Computed values

Formula	Symmetry	Functional	Result
Ir-Au-Zn compound IrAuZn2	P4/mmm, tetragonal	DFT (r2SCAN)	average Ir Bader charge -0.71 e; average Au Bader charge -0.55 e; average Zn Bader charge 0.63 e
Ni4GeVO8	I-4m2	r²SCAN+U	average Ni Bader charge 1.35 e; average Ge Bader charge 2.42 e; average V Bader charge 2.13 e; average O Bader charge -1.24 e
C16H12N2S4	P-1	r²SCAN+rVV10	average C Bader charge 0.06 e; average H Bader charge 0.07 e; average N Bader charge -1.29 e; average S Bader charge 0.19 e
Pd-Cu-Ga compound Pd3Cu2Ga	Cmmm, orthorhombic	DFT (r2SCAN)	average Pd Bader charge -0.37 e; average Cu Bader charge 0.22 e; average Ga Bader charge 0.67 e